Computed values

Calculations on gaseous BMe2(NEt2) (name: (diethylamino)dimethylborane) with CCSD(T)//ωB97X-D3(BJ) yield a first vertical ionization energy of 8.84 eV.
With B2GP-PLYP-D3(BJ)//ωB97X-D3(BJ), we obtain for gaseous NbCl4(OtBu) (name: (tert-butoxo)tetrachloroniobium) (remark: not checked against measurements) a first vertical ionization energy of 10.35 eV, a vertical electron affinity (VEA) of 2.19 eV, an adiabatic electron affinity EA_ad of 2.56 eV and a vertical detachment energy of the anion of 2.79 eV.
Calculations on gaseous CuCl(C2H4) (name: chloro(ethylene)copper) with B2GP-PLYP-D3(BJ)//ωB97X-D3(BJ) (remark: not checked against measurements; this method's vertical and adiabatic electronic energies are in an impossible order, so at least one is poor) yield a first vertical ionization energy of 9.53 eV.
Calculations on gaseous SeMe(OSiMe3) (name: methyl(trimethylsiloxo)selenium) with ωB97M-V//ωB97X-D3(BJ) (remark: not checked against measurements) yield a first vertical ionization energy of 8.23 eV, an AIE of 7.70 eV, an adiabatic electron affinity EA_ad of 0.72 eV and a vertical detachment energy of the anion of 2.70 eV.